Ca2IrO5 (Pnma) by r2SCAN+rVV10 → bulk elastic modulus 98 GPa
SbSiTe3 (R-3) by r2SCAN+rVV10, harmonic → min ω_opt(Γ) (r2SCAN, < 0 if imaginary) 40 cm-1, highest zone-centre mode frequency from r²SCAN, neglecting LO–TO splitting 498 cm-1, lowest cell-doubling phonon frequency (r2SCAN, negative if imaginary) 19 cm-1, wavenumber of the largest imaginary mode at the r²SCAN level (written as negative, 0 if absent) 0 cm-1, maximum phonon energy ħω_max (r²SCAN) 499 cm-1, average phonon frequency (r2SCAN) 139 cm-1
RbKSiO3 (C2/m) by r2SCAN → formation enthalpy -2.5 eV per atom
RbNaZn3O4 (Cm), (001)-oriented surface by r2SCAN (remark: may be polar) → surface energy 1.1 J/m²
Bi2FeGaO6 (Pc), (100)-oriented surface by r2SCAN+U → surface energy 0.7 J/m²
Sr3N2 (P-3m1) by r2SCAN → shear elastic modulus 11 GPa, Young's modulus 28 GPa
NaH (Fm-3m) by r2SCAN → shear elastic modulus 22 GPa, Young's modulus 50 GPa
Ag6AlF12 (R-3) by r2SCAN → ΔE for F2 release 3.31 eV per molecule, mass of F2 liberated in step 1 per unit mass of starting material 3.5 %
TiS (P63/mmc), double counting: fixed, bands: pbesol, kelvin: 600 by PBEsol+DMFT at 600 K with a fixed double counting, paramagnetic → paramagnetic DMFT band gap 0.0 eV, mass enhancement m*/m from DFT+DMFT 1.33, DMFT Sommerfeld coefficient C_el/T per formula unit 4.8 mJ/(mol K²), max. long-lived local moment m_z (DMFT, PM phase) 0.21 Bohr magnetons, maximum DMFT instantaneous local moment √⟨m_z²⟩ 1.63 Bohr magnetons
α-Sr2CrO4 (I4/mmm), (001)-oriented surface by r2SCAN → surface energy 0.7 J/m²
Mn4OF6 (P42/nmc) by r2SCAN+U → bulk elastic modulus 110 GPa
Nd2Fe15Al2 (R-3m), double counting: fixed, bands: r2scan, kelvin: 300 by r2SCAN+DMFT at 300 K with a fixed double counting, paramagnetic (remark: 4f levels left out; 4f moments left out) → paramagnetic DMFT band gap 0.0 eV, max. long-lived local moment m_z (DMFT, PM phase) 1.29 Bohr magnetons, maximum DMFT instantaneous local moment √⟨m_z²⟩ 2.21 Bohr magnetons
V3GeC2 (P63/mmc) by r2SCAN → formation enthalpy -0.5 eV per atom
FeGe (C2/m) by r2SCAN → formation enthalpy 0.0 eV per atom
Nb10C7 (C2/m) by PBEsol+DMFT at 600 K with a fixed double counting → smaller of the magnetic-ion shares of the valence and conduction band edge states in DMFT, taken as 0 when no gap exists or a wide band sets it 0.00 %
V2RuPt (Cmmm) by PBEsol → mass per unit volume 12.24 g/cm^3, decomposition energy ΔE_d (compound minus competing phases) 14 meV per atom, N(E_F) 0.65 per eV per atom